Computed values

Compound & Symmetry & Theory & Result & experiment \\
\hline
TiTa$_{2}$Co$_{2}$CuInSn$_{2}$ & Imm2, no. 44 & DFT-r2SCAN & mass per unit volume 9.94 g cm⁻³; decomposition energy ΔE$_{d}$ (compound minus competing phases) 65 meV per atom; atomisation energy per atom 4.94 eV atom⁻¹ & - \\
Ag3Ga3Te2O12 & Ia-3d & DFT-r2SCAN & mass per unit volume 6.59 g cm⁻³; decomposition energy ΔE$_{d}$ (compound minus competing phases) 63 meV per atom; atomisation energy per atom 4.01 eV atom⁻¹ & - \\
Ba4Mn3Po(PO4)8 & P-1 & r²SCAN+U & mass per unit volume 4.24 g cm⁻³; decomposition energy ΔE$_{d}$ (compound minus competing phases) 22 meV per atom & - \\
AcSi & Cmcm, no. 63 & DFT-r2SCAN & mass per unit volume 7.31 g cm⁻³; decomposition energy ΔE$_{d}$ (compound minus competing phases) 7 meV per atom; atomisation energy per atom 4.74 eV atom⁻¹; DOS(E$_{F}$) 0.50 per eV per atom & - \\
BeGaPTe & R3m, no. 160 & r²SCAN+rVV10 & mass per unit volume 4.65 g cm⁻³; decomposition energy ΔE$_{d}$ (compound minus competing phases) 14 meV per atom; atomisation energy per atom 3.72 eV atom⁻¹ & - \\
CsCl-type CoAl & - & DFT-r2SCAN & mass per unit volume 6.27 g cm⁻³; decomposition energy ΔE$_{d}$ (compound minus competing phases) -98 meV per atom; atomisation energy per atom 4.70 eV atom⁻¹; DOS(E$_{F}$) 0.18 per eV per atom & density 6.14 g/cm³ (B2, from lattice parameters) \\
Nb$_{5}$Tl$_{2}$Te$_{2}$ & P4/mmm, no. 123 & DFT-PBEsol & mass per unit volume 9.44 g cm⁻³; DOS(E$_{F}$) 0.77 per eV per atom & - \\
Fe12VO4(PO4)7 & P1 & r²SCAN+U & mass per unit volume 3.93 g cm⁻³; decomposition energy ΔE$_{d}$ (compound minus competing phases) 8 meV per atom & - \\
hexagonal LaScN2 & P63/mmc & DFT-r2SCAN & mass per unit volume 6.14 g cm⁻³; atomisation energy per atom 6.09 eV atom⁻¹ & - \\
YAg$_{2}$Sn$_{5}$Te$_{8}$ & I4/mmm, no. 139 & DFT-r2SCAN & mass per unit volume 6.49 g cm⁻³; decomposition energy ΔE$_{d}$ (compound minus competing phases) 61 meV per atom; atomisation energy per atom 3.15 eV atom⁻¹; DOS(E$_{F}$) 0.33 per eV per atom & - \\
LiYC$_{6}$Te$_{2}$ & P2$_{1}$/m, no. 11 & r²SCAN+rVV10 & mass per unit volume 4.05 g cm⁻³; decomposition energy ΔE$_{d}$ (compound minus competing phases) 49 meV per atom; atomisation energy per atom 6.29 eV atom⁻¹; DOS(E$_{F}$) 0.01 per eV per atom & - \\
SnWO$_{4}$ & Pnna, no. 52 & DFT-r2SCAN & mass per unit volume 7.36 g cm⁻³; decomposition energy ΔE$_{d}$ (compound minus competing phases) 2 meV per atom; atomisation energy per atom 5.79 eV atom⁻¹ & - \\
η-Zr$_{3}$Zn$_{3}$O & - & DFT-r2SCAN & mass per unit volume 7.32 g cm⁻³; decomposition energy ΔE$_{d}$ (compound minus competing phases) 14 meV per atom; atomisation energy per atom 4.54 eV atom⁻¹; DOS(E$_{F}$) 0.60 per eV per atom & - \\
Y$_{4}$GeTe$_{3}$ & Cmmm, no. 65 & DFT-r2SCAN & mass per unit volume 5.89 g cm⁻³; decomposition energy ΔE$_{d}$ (compound minus competing phases) 4 meV per atom; atomisation energy per atom 4.92 eV atom⁻¹; DOS(E$_{F}$) 0.38 per eV per atom & - \\
BaLuCuSe3 & Pnma & DFT-r2SCAN & mass per unit volume 6.50 g cm⁻³; atomisation energy per atom 4.74 eV atom⁻¹ & - \\
ZnOsO$_{4}$ & Cmmm, no. 65 & DFT-r2SCAN & mass per unit volume 8.22 g cm⁻³; decomposition energy ΔE$_{d}$ (compound minus competing phases) 14 meV per atom; atomisation energy per atom 4.74 eV atom⁻¹ & - \\
AlB12C6N10 & Amm2 & DFT-r2SCAN & mass per unit volume 2.12 g cm⁻³; decomposition energy ΔE$_{d}$ (compound minus competing phases) 98 meV per atom; atomisation energy per atom 6.80 eV atom⁻¹ & - \\
TiWO$_{4}$ & I4$_{1}$md, no. 109 & DFT-r2SCAN & mass per unit volume 7.50 g cm⁻³; decomposition energy ΔE$_{d}$ (compound minus competing phases) 89 meV per atom; atomisation energy per atom 6.61 eV atom⁻¹; DOS(E$_{F}$) 0.24 per eV per atom & - \\
Be2SnSiAs4 & Pc & DFT-r2SCAN & mass per unit volume 4.69 g cm⁻³; decomposition energy ΔE$_{d}$ (compound minus competing phases) 19 meV per atom; atomisation energy per atom 3.62 eV atom⁻¹ & - \\
MgUHf$_{22}$O$_{24}$N$_{16}$ & P1, no. 1 & r²SCANh & mass per unit volume 8.94 g cm⁻³; decomposition energy ΔE$_{d}$ (compound minus competing phases) 49 meV per atom & - \\
IrTl & P4/mmm & r²SCAN+rVV10 & mass per unit volume 18.57 g cm⁻³; decomposition energy ΔE$_{d}$ (compound minus competing phases) 558 meV per atom; atomisation energy per atom 4.37 eV atom⁻¹; DOS(E$_{F}$) 0.33 per eV per atom & - \\
BaLa$_{2}$O$_{4}$ & P2$_{1}$/m, no. 11 & DFT-r2SCAN & mass per unit volume 5.51 g cm⁻³; decomposition energy ΔE$_{d}$ (compound minus competing phases) 101 meV per atom; atomisation energy per atom 6.37 eV atom⁻¹ & - \\
LaGaC$_{6}$ & P6/mmm, no. 191 & r²SCAN+D4 & mass per unit volume 4.66 g cm⁻³; decomposition energy ΔE$_{d}$ (compound minus competing phases) -10 meV per atom; DOS(E$_{F}$) 0.11 per eV per atom & - \\
Hf$_{16}$Ta$_{4}$TlC$_{16}$Sb$_{8}$ & P$\bar{3}$m1, no. 164 & r²SCAN+rVV10 & mass per unit volume 10.70 g cm⁻³; atomisation energy per atom 7.26 eV atom⁻¹; DOS(E$_{F}$) 0.287 per eV per atom & - \\